{"formula": "MgSiAsP", "sg": "I212121", "case": "(012) surface", "xc": "r²SCAN+rVV10", "ionization potential [eV]": 5.46}
{"formula": "rhombohedral AlSiTe3", "sg": "R-3", "case": "(0001)-oriented surface", "xc": "DFT (r2SCAN)", "ionization potential [eV]": 5.66}
{"formula": "trigonal As2HgO6", "sg": "P-31m", "case": "(10-12)-oriented surface", "xc": "DFT (r2SCAN)", "ionization potential [eV]": 7.63}
{"formula": "1T-GeS2", "sg": "P-3m1", "case": "(0001) surface", "xc": "r²SCAN+rVV10", "ionization potential [eV]": 6.70}
{"formula": "mullite-type AlBO4Pb", "case": "(101)-oriented surface", "xc": "DFT (r2SCAN)", "ionization potential [eV]": 5.42}
{"formula": "rhombohedral CdGaSSb", "sg": "R3m", "case": "(11-20)-oriented surface", "xc": "DFT (r2SCAN)", "ionization potential [eV]": 5.11}
{"formula": "hexagonal CsI3Mg", "sg": "P63/mmc", "case": "(10-10)-oriented surface", "xc": "r²SCAN+rVV10", "ionization potential [eV]": 5.52}
{"formula": "rhombohedral KO2Sc", "sg": "R-3m", "case": "(10-14)-oriented surface", "xc": "DFT (r2SCAN)", "ionization potential [eV]": 4.13}
{"formula": "orthorhombic P2Sr", "sg": "Pna21", "case": "(100)-oriented surface", "xc": "DFT (r2SCAN)", "ionization potential [eV]": 3.30}
{"formula": "monoclinic AlK2NaO3", "sg": "C2/m", "case": "(11-1)-oriented surface", "xc": "DFT (r2SCAN)", "ionization potential [eV]": 3.40}
{"formula": "β-GeTe", "case": "(100)-oriented surface", "xc": "r²SCAN+rVV10", "ionization potential [eV]": 4.40}
{"formula": "orthorhombic GaS5SbSr2", "sg": "Pnma", "case": "(011)-oriented surface", "xc": "r²SCAN+rVV10", "ionization potential [eV]": 5.08}